Q: What does r2SCAN+rVV10 give for the etch step (*Si)2(*SiH)Si(CH3) + H2O(g) → (*Si)2Si(CH3)(OH) + *SiH2 (H2O breaking the Si-Si dimer bond) on Si(100)-(2×1), with one H on each dimer atom (1.18 nm² cell)?
A: The dipole change Δμ per cell along the outward surface normal (TS minus starting surface) is 0.13 e Å, the Hirshfeld partial charge on the reacting oxygen in the transition state is -0.15 e, the Hirshfeld partial charge on the reacting hydrogen in the transition state is 0.09 e and the μ_⊥(products adsorbed) − μ_⊥(initial surface) per cell, positive toward the vacuum is 0.11 e Å.

Task: estimate the DFT (r2SCAN) result for the fcc-Ir(111)/bcc-Mo(110) (2 ML)/fcc-Ir(111) junction (stack listed bottom to top, 15:14:15 surface unit cells, maximum strain 1.4%, twist between close-packed rows of successive crystals 11° then 11°, leads aligned) (remark: an idealized interface; a layer is distorted or partly rebuilt; a lower structure may exist).
Answer: interplanar spacing across the interface between the lower Ir and the Mo 2.17 Å and minimum Ir–Mo separation between Mo and the underlying Ir 2.63 Å

Task: estimate the HSE06 on r2SCAN+rVV10 geometries result for a free-standing ZrO2 slab (parent phase: polar orthorhombic Pca21, orientation: (100), cation layers: 5) (polar axis along c, clean surfaces) (remark: not checked against measurements).
Answer: energy of the parent bulk crystal relative to the bulk monoclinic (P21/c) phase 62.7 meV per cation

Task: estimate the rev-vdW-DF2 result for C-precovered Rh(111) (4.0 C per nm²) with adsorbed C2H2 (simulation cell of 1.01 nm² in the surface plane).
Answer: net adsorbate charge (Bader partitioning of the electron density) -0.22 e, work function shift upon adsorption -0.41 eV and highest adsorbate normal-mode frequency (harmonic approximation) 3044 cm-1

Q: What does LAK on r2SCAN geometries give for an In atom (bonded to 5 O; 2.48 Å from the defect) at an O vacancy holding one H (charge +1; as H on metal; the missing O was bonded to 1 In and 2 Ga; nearest metals Ga at 1.8 Å, Ga at 2.0 Å, In at 2.5 Å, In at 3.2 Å and Zn at 3.2 Å) in melt-quenched amorphous InGaZnO4 (quench rate 270 K/ps) (remark: such values missed their lab check, which had only other elements; a learned potential made the glass; includes a lasting rearrangement of the glass)?
A: The nuclear quadrupole interaction constant C_Q(¹¹⁵In) is -319 MHz.

Task: estimate the PBEsol (partly with r2SCAN force constants) + T-matrix and Boltzmann transport result for carbon on the gallium site in gallium arsenide (defect charge +1, carrier-phonon scattering not included) (remark: the same calculation in r2SCAN missed its lab check on dopants that give free carriers; the defect's scattering is probably a little low).
Answer: phononic thermal conductivity at 300 K with 1 × 10¹⁷ defects per cubic centimeter 35.9 W/(m·K), κ_lat(300 K) at a defect concentration of 1×10¹⁸ cm⁻³ 35.7 W/(m·K), κ_L at 300 K with 1 × 10¹⁹ defects/cm³ 34.2 W/(m·K), phonon thermal conductivity at 300 K and a defect density of 1 × 10²⁰ cm⁻³ 26.0 W/(m·K) and κ_L at 300 K with 1 × 10²¹ defects/cm³ 13.3 W/(m·K)

Q: What does transition-state theory on optB88-vdW//r2SCAN+rVV10 give for the reaction Ru(EtCp)2 → C14H17Ru* + H* (by C-H scission; Ru(EtCp)2 = bis(ethylcyclopentadienyl)ruthenium) at a full inhibitor layer of butanethiol (bound by BuSH → C4H9* + S* + ½ H2; 2.7 per nm²) on clean W(110) (at a gas pressure of 10 Pa, in a 1.48 nm² simulation cell) (remark: not checked against measurements; an unconfirmed saddle; the inhibitors move aside, over an unknown barrier; with estimated vibrations)?
A: The Arrhenius activation energy at 250 °C, relative to the adsorbed state is 1.20 eV, the log10[k(250 °C)/s⁻¹] for the adsorbed precursor state reacting is 1.0, the common logarithm of the rate coefficient for the reverse process (per second) at 250 °C is 5.4 and the log10 of the reactive sticking probability at 250 °C is -7.5.

Q: What does HSE06 ΔSCF on r2SCAN+rVV10 geometries give for an O atom (bonded to C, and to Hf of the surface) of intact adsorbed HCOOH on clean (-111) face of HfO2 in the monoclinic phase (adsorbate coverage of 0.76 per nm²) (remark: not checked against measurements; at best metastable, as a reacted form is lower)?
A: The O 1s binding energy shift relative to O bonded to C in gas-phase HCOOH is -2.55 eV.

Q: What does rev-vdW-DF2 give for single Sb atom on free-standing monolayer 1H-TaS2 with one S of the top layer substituted by O (in its adsorbed configuration, reached from the upper face) (remark: the same calculation in r2SCAN+rVV10 missed its lab check)?
A: The z (mid-plane of the sheet = 0) is 2.78 Å.

Q: What does DFT (LDA) give for Y-substituted polar orthorhombic ZrO2 with Y on 6.25% of cation sites and 1.56% of the O sites vacant to compensate it (stress-free, one Zr30Y2O63 SQS, monodomain, 1 = long axis, 3 = polarization direction with fluorite as the nonpolar reference) (remark: not checked against measurements)?
A: The elastic stiffness C11 is 380 GPa, the elastic stiffness C22 is 382 GPa, the elastic stiffness C33 is 371 GPa, the elastic stiffness C23 is 133 GPa, the elastic stiffness C13 is 131 GPa and the elastic stiffness C12 is 163 GPa.

Q: What does LAK on r2SCAN geometries give for an O atom (bonded to 3 Ga; 3.87 Å from the defect) at interstitial H (charge +1; as a hydroxyl; nearest metals Ga at 2.4 Å, Ga at 2.5 Å, Ga at 2.6 Å, Ga at 2.7 Å and Ga at 3.2 Å) in glassy Ga2O3 (remark: such values missed their lab check; a learned potential made the glass)?
A: The ¹⁷O QCC (C_Q) is 4.87 MHz.

Task: estimate the ωB97M-V//ωB97X-D3(BJ) result for the gas-phase dissociation SnMe(NH2)3⁻ → Sn(NH2)3 + CH3⁻ (remark: not checked against measurements; the ion is at best metastable).
Answer: dissociation energy at 0 K 2.57 eV

Q: What does DFT (r2SCAN) give for vacancy-mediated oxygen diffusion on the nitrogen sublattice in gallium nitride (path: the lowest for long-range travel within one plane, charge +2) (remark: the pair may not be bound; a rival form or path lies close; not checked against measurements)?
A: The minimum eigenvalue of ΔP_ij = P_ij(saddle) − ⟨P_ij(ground state)⟩, averaged over orientations, P being the elastic dipole tensor (positive for expansion) is -0.6 eV, the middle principal value of the elastic dipole difference between the transition state and the orientational average of the ground state, positive for expansion is 6.7 eV and the largest eigenvalue of ΔP_ij = P_ij(saddle) − ⟨P_ij(ground state)⟩ averaged over orientations (positive for lattice expansion) is 17.3 eV.

Task: estimate the r2SCAN+rVV10 result for an O atom (in Cl3MoO; bonded to Mo) of reacted MoOCl4 (split into Cl3MoO (on O) and Cl (on Si)) on amorphous SiO2 with a surface fluorine density of 4.1 nm⁻² (adsorbate coverage of 0.69 per nm²) (remark: one small patch, and a learned potential made the glass; the surface is metastable, as it has a lower form; other products may be lower).
Answer: oxygen–molybdenum bond length 1.65 Å and height z (z = 0 at the top heavy atom of the adsorbate-free surface) 2.4 Å

Task: estimate the rev-vdW-DF2//r2SCAN+rVV10 result for the etch step *TiCl + HCl(g) → *TiCl-Cl + H (on 1 O) (HCl splitting its H-Cl bond; once the site has reacted with 1 HCl) on bare anatase TiO2 (101) slab (lateral cell area of 1.16 nm²) (remark: not checked against measurements).
Answer: initial-state adsorption energy E_ads (negative values indicate binding) -0.62 eV

Task: estimate the scalar-relativistic PBE0 result for an isolated pair of neutral Be and Os atoms (lowest electronic state found, relative to the separate atoms) (remark: not checked against measurements; lacks spin-orbit coupling, which matters here).
Answer: energy relative to the separated atoms at R = 0.7 Å 158.1 eV, energy relative to the separated atoms at R = 0.8 Å 94.10 eV, energy relative to the separated atoms at R = 0.9 Å 56.69 eV, energy relative to the separated atoms at R = 1 Å 34.92 eV, energy relative to the separated atoms at R = 1.1 Å 21.45 eV and energy relative to the separated atoms at R = 1.2 Å 13.14 eV